Simulation summary

Crystal & System & Functional & Remark & Result \\
\hline
surface of dried amorphous SiO$_2$, with exposed Si atoms under strain and 1.4 free OH per square nanometre & C atom (in C2H5; bonded to 2 H and C, and to Si of the surface) of reacted GaEt3 (split into C4H10Ga (on O) and C2H5 (on Si)), θ = 0.69 nm⁻² & r2SCAN ΔSCF on r2SCAN+rVV10 geometries & its lab check passed, but had no case like this; one small patch, and a learned potential made the glass; the surface is metastable, as it has a lower form; other products may be lower & C 1s binding energy (referenced to the vacuum level of the adsorbate-free surface, calibrated to one measured line) 290.32 eV \\
adsorbate-free Mo(110) & C atom (bonded to 3 H and Si; one of 4 alike) of intact adsorbed SiMe3(NHSiMe3), θ = 0.89 nm⁻² & RPBE ΔSCF on r2SCAN+rVV10 geometries & its lab check passed, but had no case like this; the hole is probably overscreened in this small cell; a charge-transfer final state, so the main line may lie higher & C 1s binding energy (referenced to the Fermi level, calibrated to one measured line) 285.06 eV \\
gaseous (dimethylamino)silane (SiH3(NMe2)) & C atom (bonded to 3 H and N; one of 2 alike), molecule in vacuo & RPBE ΔSCF on r2SCAN+rVV10 geometries & - & C 1s ionization potential (IP, relative to vacuum, aligned to one experimental line) 291.48 eV; C 1s binding energy shift relative to C bonded to 4 H in gas-phase CH$_4$ 0.64 eV \\
amorphous Al$_2$O$_3$ surface with OH at an areal density of 7.2 nm⁻² & C atom (bonded to H and 2 C) of intact adsorbed acetylacetone (enol), θ = 0.90 nm⁻² & PBEsol ΔSCF on r2SCAN+rVV10 geometries & one small patch, and a learned potential made the glass; the surface is metastable, as it has a lower form & C 1s binding energy (referenced to the vacuum level of the adsorbate-free surface, calibrated to one measured line) 290.43 eV \\
O(2×2)/Ru(0001) surface with hcp-site O at 1/4 ML coverage & C atom (in C14H17Ru; bonded to H, 2 C and Ru; one of 7 alike) of the adsorbed product of the step Ru(EtCp)2 → C14H17Ru* + H* (Ru(EtCp)2 dissociates at a C-H bond of an ethyl's CH3), θ = 0.99 nm⁻² & r2SCAN ΔSCF on r2SCAN+rVV10 geometries & its lab check passed, but had no case like this; the product may have lower forms & C 1s binding energy (referenced to the Fermi level, calibrated to one measured line) 284.34 eV \\
gaseous trichloro(propyl)silane (Si(nPr)Cl3) & C atom (bonded to 3 H and C), molecule in vacuo & HSE06 ΔSCF on r2SCAN+rVV10 geometries & - & C 1s ionization potential (IP, relative to vacuum, aligned to one experimental line) 290.80 eV; C 1s binding energy shift relative to C bonded to 4 H in gas-phase CH$_4$ -0.04 eV \\
clean (100) surface of TiN & C atom (bonded to O and 2 C, and to Ti of the surface) of intact adsorbed acetone, θ = 0.86 nm⁻² & PBEsol ΔSCF on r2SCAN+rVV10 geometries & its lab check passed, but had no case like this & C 1s binding energy (referenced to the Fermi level, calibrated to one measured line) 284.82 eV \\
bare Co(0001) & C atom (bonded to H and 2 O) of intact adsorbed HCOOH, coverage 1.19 per nm² & PBEsol ΔSCF on r2SCAN+rVV10 geometries & - & C 1s binding energy (referenced to the Fermi level, calibrated to one measured line) 287.34 eV \\